Simulation summary

r2SCAN run on trigonal Cs3As5O9 in #157 finished: ordinary refractive index = 1.742, n (E ∥ c) = 1.626
r2SCAN run on GaAl3N4 in Cm finished: n (E ∥ c) = 2.101, refractive index for polarisation parallel to the b-axis = 2.101, RI for light linearly polarised in the direction θ = 62° (from z), φ = 0° (from x) = 2.142
r2SCAN run on Ca2MgP2 in Cmc21 finished: refractive index n_a (E ∥ a) = 2.677, refractive index for polarisation parallel to the b-axis = 2.663, n (E ∥ c) = 2.664
r2SCAN run on orthorhombic KNbO3 finished: refractive index n_a (E ∥ a) = 2.302, refractive index for polarisation parallel to the b-axis = 2.207, n (E ∥ c) = 2.124; vs expt.: refractive index 2.33 (perovskite, single crystal, at 514 nm, in the basal plane, 298 K), refractive index 2.17 (single crystal, along c, n3)
r²SCAN and r²SCAN+rVV10 run on orthorhombic IO2F in #19 finished: refractive index n_a (E ∥ a) = 1.924, refractive index for polarisation parallel to the b-axis = 2.125, n (E ∥ c) = 2.030
r2SCAN run on Li2SnSe3 in Cc finished: RI for light linearly polarised in the direction θ = 66° (from z), φ = 0° (from x) = 2.226, refractive index for polarisation parallel to the b-axis = 2.279, RI for light linearly polarised in the direction θ = 24° (from z), φ = 180° (from x) = 2.337
r²SCAN and r²SCAN+rVV10 run on orthorhombic BaS3 in #18 finished: refractive index n_a (E ∥ a) = 2.028, refractive index for polarisation parallel to the b-axis = 2.512, n (E ∥ c) = 2.519
r2SCAN run on triclinic Sr2B5O9(OH)·H2O in #1 finished: RI for light linearly polarised in the direction θ = 37° (from z), φ = 166° (from x) = 1.610, RI for light linearly polarised in the direction θ = 54° (from z), φ = −29° (from x) = 1.618, RI for light linearly polarised in the direction θ = 82° (from z), φ = 66° (from x) = 1.642
r2SCAN run on tetragonal AgInGeSe4 in #82 finished: ordinary refractive index = 2.655, n (E ∥ c) = 2.678
r²SCAN and r²SCAN+rVV10 run on Sr2MgAs2 in Cmc21 finished: refractive index n_a (E ∥ a) = 2.742, refractive index for polarisation parallel to the b-axis = 2.693, n (E ∥ c) = 2.741
r2SCAN run on orthorhombic Ca2Ta2O7 in #36 finished: refractive index n_a (E ∥ a) = 2.070, refractive index for polarisation parallel to the b-axis = 2.005, n (E ∥ c) = 2.051
r²SCAN and r²SCAN+rVV10 run on hexagonal YInSeS in #187 finished: ordinary refractive index = 2.799, n (E ∥ c) = 2.972
r2SCAN run on orthorhombic Er3GaS6 in #36 finished: refractive index n_a (E ∥ a) = 2.460, refractive index for polarisation parallel to the b-axis = 2.419, n (E ∥ c) = 2.479
r2SCAN run on monoclinic BiSiF7 in #4 finished: RI for light linearly polarised in the direction θ = 51° (from z), φ = 180° (from x) = 1.549, refractive index for polarisation parallel to the b-axis = 1.551, RI for light linearly polarised in the direction θ = 39° (from z), φ = 0° (from x) = 1.565
r2SCAN run on monoclinic BiIn3S4 in #9 finished: RI for light linearly polarised in the direction θ = 58° (from z), φ = 0° (from x) = 3.052, RI for light linearly polarised in the direction θ = 32° (from z), φ = 180° (from x) = 3.100, refractive index for polarisation parallel to the b-axis = 3.116
r2SCAN run on Ba3SrN2F2 in Cm finished: RI for light linearly polarised in the direction θ = 84° (from z), φ = 0° (from x) = 2.052, refractive index for polarisation parallel to the b-axis = 2.267, RI for light linearly polarised in the direction θ = 6° (from z), φ = 180° (from x) = 2.282
r2SCAN run on tetragonal SrMgSF2 in #99 finished: ordinary refractive index = 1.784, n (E ∥ c) = 1.677
r²SCAN and r²SCAN+rVV10 run on MgInGaTe4 in I-4 finished: ordinary refractive index = 2.775, n (E ∥ c) = 2.807
r2SCAN run on monoclinic CdZnSe2 in #8 finished: RI for light linearly polarised in the direction θ = 86° (from z), φ = 0° (from x) = 2.544, refractive index for polarisation parallel to the b-axis = 2.545, RI for light linearly polarised in the direction θ = 4° (from z), φ = 180° (from x) = 2.562
r2SCAN run on rhombohedral Zn3B7O13Cl in #161 finished: ordinary refractive index = 1.772, n (E ∥ c) = 1.732
r²SCAN and r²SCAN+rVV10 run on tetragonal NbOCl3 in #113 finished: ordinary refractive index = 1.933, n (E ∥ c) = 2.020
r2SCAN run on orthorhombic Na5WO4N in #36 finished: refractive index n_a (E ∥ a) = 1.734, refractive index for polarisation parallel to the b-axis = 1.739, n (E ∥ c) = 1.719
r2SCAN run on SnTaNbO6 in Cm finished: RI for light linearly polarised in the direction θ = 41° (from z), φ = 180° (from x) = 2.084, refractive index for polarisation parallel to the b-axis = 2.163, RI for light linearly polarised in the direction θ = 49° (from z), φ = 0° (from x) = 2.312
r2SCAN run on tetragonal Zr2Pt2AlSb in #122 finished: ordinary refractive index = 3.975, n (E ∥ c) = 3.994
r2SCAN run on monoclinic Na2MgGeO4 in #7 finished: RI for light linearly polarised in the direction θ = 1° (from z), φ = 0° (from x) = 1.602, refractive index n_a (E ∥ a) = 1.613, refractive index for polarisation parallel to the b-axis = 1.615
r2SCAN run on tetragonal Na5Er4Si4O16F in #82 finished: ordinary refractive index = 1.715, n (E ∥ c) = 1.729
r2SCAN run on orthorhombic YCuS2 in #19 finished: refractive index n_a (E ∥ a) = 2.666, refractive index for polarisation parallel to the b-axis = 2.867, n (E ∥ c) = 2.840
r2SCAN run on hexagonal La3ZnAlS7 in #173 finished: ordinary refractive index = 2.507, n (E ∥ c) = 2.416
r2SCAN run on monoclinic Cu2ZnSiTe3S in #8 finished: RI for light linearly polarised in the direction θ = 87° (from z), φ = 180° (from x) = 3.049, refractive index for polarisation parallel to the b-axis = 3.174, RI for light linearly polarised in the direction θ = 3° (from z), φ = 0° (from x) = 3.235
r²SCAN and r²SCAN+rVV10 run on tetragonal MgInGaSe4 in #82 finished: ordinary refractive index = 2.390, n (E ∥ c) = 2.441
r²SCAN and r²SCAN+rVV10 run on tetragonal WOCl4 in #79 finished: ordinary refractive index = 2.070, n (E ∥ c) = 1.966
r2SCAN run on monoclinic SnGe3Se4 in #6 finished: RI for light linearly polarised in the direction θ = 53° (from z), φ = 180° (from x) = 3.573, RI for light linearly polarised in the direction θ = 37° (from z), φ = 0° (from x) = 3.670, refractive index for polarisation parallel to the b-axis = 3.788